monoclinic HfO2(010) between TiN(001) electrodes with 3.7 more O per nm², interstitial O (2.0 Å into the monoclinic HfO2(010) from the electrode's outer plane; nearest its centre are O at 0.0 Å, Hf at 2.0 Å and Ti at 2.1 Å) in a stack by PBEsol on r²SCAN geometries (remark: atoms' shifts narrowly missed their lab check; one small model of the interface; includes a wider rearrangement of the stack) -> initial-state O 1s binding energy shift due to the defect, for a single atom 3.5 Å from the defect centre -0.14 eV, defect-induced Ti 2p XPS binding energy shift in the initial-state approximation for the one atom of the lower-valued of 2 types located 3.6 Å from the center of the defect -0.04 eV, defect-induced Ti 2p XPS binding energy shift in the initial-state approximation for the one atom of the higher-valued of 2 types located 3.6 Å from the center of the defect 0.02 eV, initial-state N 1s binding energy shift due to the defect, for a single atom 3.6 Å from the defect centre -0.24 eV
4H-SiC slab with SiO2-covered polar surfaces, O vacancy (charge -1; spin moment 1 μB; 1.7 Å into the amorphous SiO2 from the interface at the C face (000-1) of 4H-SiC; nearest its centre are Si at 1.8 Å, O at 2.0 Å and O at 2.5 Å) in a stack by PBEsol on HSE06 geometries (remark: atoms' shifts narrowly missed their lab check; one small model of the interface) -> initial-state O 1s binding energy shift due to the defect, for a single atom 3.0 Å from the defect centre -0.44 eV, initial-state C 1s binding energy shift due to the defect, for a single atom 3.0 Å from the defect centre -0.16 eV, initial-state Si 2p binding energy shift due to the defect, for a single atom 3.0 Å from the defect centre -0.24 eV, initial-state O 1s binding energy shift due to the defect, for a single atom 3.2 Å from the defect centre -0.58 eV, initial-state C 1s binding energy shift due to the defect, for a single atom 3.3 Å from the defect centre -0.44 eV, initial-state Si 2p binding energy shift due to the defect, for a single atom 3.4 Å from the defect centre -0.58 eV
SiO2 on Si(001) (model 2), O vacancy (charge 0; 5.2 Å into the amorphous SiO2 from the interface; nearest its centre are Si at 1.2 Å, Si at 1.4 Å and O at 2.2 Å) in a stack by PBEsol on HSE06 geometries (remark: atoms' shifts narrowly missed their lab check; one small model of the interface) -> initial-state O 1s binding energy shift due to the defect, for a single atom 3.3 Å from the defect centre 0.10 eV, initial-state Si 2p binding energy shift due to the defect, for a single atom 3.4 Å from the defect centre -0.02 eV, initial-state O 1s binding energy shift due to the defect, for a single atom 3.6 Å from the defect centre 0.01 eV, defect-induced Si 2p XPS binding energy shift in the initial-state approximation for the one atom of the lower-valued of 2 types located 3.7 Å from the center of the defect 0.04 eV, defect-induced Si 2p XPS binding energy shift in the initial-state approximation for the one atom of the higher-valued of 2 types located 3.7 Å from the center of the defect 0.12 eV, initial-state O 1s binding energy shift due to the defect, for a single atom 3.8 Å from the defect centre -0.01 eV
interface model of monoclinic HfO2(001) on a-SiO2, O vacancy (charge -2; 1.8 Å into the monoclinic HfO2 from the interface; nearest its centre are Hf at 1.9 Å, Hf at 2.0 Å and Hf at 2.1 Å) in a stack by PBEsol on HSE06 geometries (remark: atoms' shifts narrowly missed their lab check; one small model of the interface) -> initial-state O 1s binding energy shift due to the defect, for a single atom 2.8 Å from the defect centre -0.47 eV, initial-state O 1s binding energy shift due to the defect, for a single atom 2.9 Å from the defect centre -0.34 eV, defect-induced O 1s XPS binding energy shift in the initial-state approximation for the one atom of the lower-valued of 2 types located 3.1 Å from the center of the defect -0.62 eV, defect-induced O 1s XPS binding energy shift in the initial-state approximation for the one atom of the higher-valued of 2 types located 3.1 Å from the center of the defect -0.41 eV, initial-state O 1s binding energy shift due to the defect, for a single atom 3.2 Å from the defect centre -0.18 eV, initial-state O 1s binding energy shift due to the defect, for a single atom 3.4 Å from the defect centre -0.46 eV
amorphous SiO2 on amorphous InGaZnO4 (model 2), O vacancy with added H (charge +3; 0.4 Å into the amorphous InGaZnO4 from the interface; nearest its centre are H at 0.0 Å, O at 1.0 Å and O at 1.8 Å) in a stack by PBEsol on HSE06 geometries (remark: atoms' shifts narrowly missed their lab check; one small model of the interface; includes a wider rearrangement of the stack; atoms move off their sites; the passivant doesn't stay bonded at the defect) -> initial-state O 1s binding energy shift due to the defect, for a single atom 3.1 Å from the defect centre 0.76 eV, defect-induced initial-state O 1s binding-energy shift for one atom 3.2 Å from the defect center (3rd highest value among 3 site types at that distance) 0.58 eV, defect-induced initial-state O 1s binding-energy shift for one atom 3.2 Å from the defect center (2nd highest value among 3 site types at that distance) 0.66 eV, defect-induced O 1s core-level binding energy shift (initial-state approximation, single atom at 3.2 Å from the defect centre, highest-valued of 3 groups there) 0.97 eV, initial-state Si 2p binding energy shift due to the defect, for a single atom 3.2 Å from the defect centre 1.25 eV, initial-state O 1s binding energy shift due to the defect, for a single atom 3.5 Å from the defect centre 0.80 eV